Simulation summary

- Si(001)–SiO2 interface, Si atom (bonded to 1 F at 1.61 Å and 3 Si at 2.33 to 2.43 Å; bonded to the added F; 0.8 Å into the Si from the interface) at a Si dangling bond (backed by three Si) with added F (charge 0; at the interface) in a stack: HSE06 hybrid DFT (remark: one small model of the interface) net charge on Si from ground-state IAO population analysis 0.62 e